DFT results

We ran r²SCAN on the (010) surface of CaNiIn4 in Cmcm and found that its r²SCAN adsorption energy E<sub>ads</sub> of molecularly adsorbed NH<sub>3</sub> is -0.88 eV.

We ran r²SCAN on the (105) surface plane of Ba<sub>2</sub>MnZn<sub>2</sub>As<sub>2</sub>O<sub>2</sub> in I4/mmm and found that its r²SCAN adsorption energy E<sub>ads</sub> of molecularly adsorbed NH<sub>3</sub> is -0.66 eV.

When the (0001) surface of Mn2Al5 in P63/mmc is calculated with r²SCAN, the r²SCAN adsorption energy E<sub>ads</sub> of molecularly adsorbed NH<sub>3</sub> is -1.08 eV.

When the (001) surface plane of La<sub>2</sub>CoSb<sub>4</sub> in P-4m2 is calculated with r²SCAN, the r²SCAN adsorption energy E<sub>ads</sub> of molecularly adsorbed NH<sub>3</sub> is -0.66 eV.

When the (001) surface of Ba4Zn3Al in Pmm2 is calculated with r²SCAN, the r²SCAN adsorption energy E<sub>ads</sub> of molecularly adsorbed NH<sub>3</sub> is -0.54 eV.

When the (010) surface of CrB-type CaSi in Cmcm is calculated with r²SCAN, the r²SCAN adsorption energy E<sub>ads</sub> of molecularly adsorbed NH<sub>3</sub> is -0.70 eV.

When the (11-20) surface plane of Ti<sub>3</sub>NbAl<sub>2</sub> in P-3m1 is calculated with r²SCAN, the r²SCAN adsorption energy E<sub>ads</sub> of molecularly adsorbed NH<sub>3</sub> is -1.00 eV.

When the (211) surface plane of Th<sub>2</sub>Hg in I4/mcm is calculated with r²SCAN, the r²SCAN adsorption energy E<sub>ads</sub> of molecularly adsorbed NH<sub>3</sub> is -0.97 eV.

When the (101) surface plane of ZrMnSi in Pnma is calculated with r²SCAN, the r²SCAN adsorption energy E<sub>ads</sub> of molecularly adsorbed NH<sub>3</sub> is -1.27 eV.

We ran r²SCAN on the (0001) surface of Zr2PS2 in R-3m and found that its r²SCAN adsorption energy E<sub>ads</sub> of molecularly adsorbed NH<sub>3</sub> is -0.06 eV.

We ran r²SCAN on the (201) surface plane of Sc<sub>4</sub>Sb<sub>3</sub>Se in Cmmm and found that its r²SCAN adsorption energy E<sub>ads</sub> of molecularly adsorbed NH<sub>3</sub> is -1.05 eV.

When the (001) surface plane of Pr<sub>4</sub>Ni<sub>3</sub>Zn in Pmm2 is calculated with r²SCAN, the r²SCAN adsorption energy E<sub>ads</sub> of molecularly adsorbed NH<sub>3</sub> is -0.68 eV.

When the (01-15) surface of Tm3S2 in R-3m is calculated with r²SCAN, the r²SCAN adsorption energy E<sub>ads</sub> of molecularly adsorbed NH<sub>3</sub> is -1.01 eV.

When the (01-12) surface plane of Ti<sub>8</sub>C<sub>4</sub>O<sub>3</sub> in R-3m is calculated with r²SCAN, the r²SCAN adsorption energy E<sub>ads</sub> of molecularly adsorbed NH<sub>3</sub> is -0.79 eV.

When the (010) surface plane of η2-CuAl is calculated with r²SCAN, the r²SCAN adsorption energy E<sub>ads</sub> of molecularly adsorbed NH<sub>3</sub> is -0.81 eV.

When the (010) surface of HoGa in Cmcm is calculated with r²SCAN, the r²SCAN adsorption energy E<sub>ads</sub> of molecularly adsorbed NH<sub>3</sub> is -0.97 eV.

When the (0001) surface plane of CaLaNi<sub>2</sub>Ge<sub>2</sub> in P-3m1 is calculated with r²SCAN, the r²SCAN adsorption energy E<sub>ads</sub> of molecularly adsorbed NH<sub>3</sub> is -0.72 eV.

When the (110) surface of Mn2ScO4 in Imma is calculated with r²SCAN, the r²SCAN adsorption energy E<sub>ads</sub> of molecularly adsorbed NH<sub>3</sub> is -0.89 eV.

When the (100) surface plane of LiYSc<sub>2</sub>Te<sub>4</sub> in I4/mmm is calculated with r²SCAN, the r²SCAN adsorption energy E<sub>ads</sub> of molecularly adsorbed NH<sub>3</sub> is -1.08 eV.

We ran r²SCAN on the (001) surface of CaMgGe in P4/nmm and found that its r²SCAN adsorption energy E<sub>ads</sub> of molecularly adsorbed NH<sub>3</sub> is -0.75 eV.

When the (001) surface plane of CaNiAl<sub>4</sub> in Pmma is calculated with r²SCAN, the r²SCAN adsorption energy E<sub>ads</sub> of molecularly adsorbed NH<sub>3</sub> is -0.82 eV.

When the (100) surface plane of Sc<sub>4</sub>Ge<sub>3</sub> in I-43d is calculated with r²SCAN, the r²SCAN adsorption energy E<sub>ads</sub> of molecularly adsorbed NH<sub>3</sub> is -1.41 eV.

When the (001) surface of Y5GeTe4 in I4/m is calculated with r²SCAN, the r²SCAN adsorption energy E<sub>ads</sub> of molecularly adsorbed NH<sub>3</sub> is -1.04 eV.

When the (100) surface plane of perovskite SrVO<sub>3</sub> is calculated with r²SCAN, the r²SCAN adsorption energy E<sub>ads</sub> of molecularly adsorbed NH<sub>3</sub> is -1.09 eV.

When the (110) surface plane of LuSi<sub>2</sub> in I4/mmm is calculated with r²SCAN, the r²SCAN adsorption energy E<sub>ads</sub> of molecularly adsorbed NH<sub>3</sub> is -1.13 eV.

When the (2-1-13) surface plane of Zr<sub>2</sub>Te<sub>3</sub> in R-3 is calculated with r²SCAN, the r²SCAN adsorption energy E<sub>ads</sub> of molecularly adsorbed NH<sub>3</sub> is -1.28 eV.

We ran r²SCAN on the (001) surface plane of ZrTa<sub>2</sub>N in P4/nmm and found that its r²SCAN adsorption energy E<sub>ads</sub> of molecularly adsorbed NH<sub>3</sub> is -0.79 eV.

We ran r²SCAN on the (001) surface plane of MgMnGe in P4/nmm and found that its r²SCAN adsorption energy E<sub>ads</sub> of molecularly adsorbed NH<sub>3</sub> is -1.03 eV.

We ran r²SCAN on the (10-12) surface plane of Y<sub>3</sub>P<sub>2</sub>Te in P-3m1 and found that its r²SCAN adsorption energy E<sub>ads</sub> of molecularly adsorbed NH<sub>3</sub> is -1.06 eV.

We ran r²SCAN on the (100) surface plane of ordered Mg<sub>0.5</sub>Cd<sub>0.5</sub>SnAs<sub>2</sub> in I-4 and found that its r²SCAN adsorption energy E<sub>ads</sub> of molecularly adsorbed NH<sub>3</sub> is -1.10 eV.

We ran r²SCAN on the (0001) surface plane of ScNi<sub>3</sub>Ga<sub>2</sub> in P6<sub>3</sub>/mmc and found that its r²SCAN adsorption energy E<sub>ads</sub> of molecularly adsorbed NH<sub>3</sub> is -0.75 eV.

When the (10-10) surface of KMo3Te3 in P63/m is calculated with r²SCAN, the r²SCAN adsorption energy E<sub>ads</sub> of molecularly adsorbed NH<sub>3</sub> is -0.48 eV.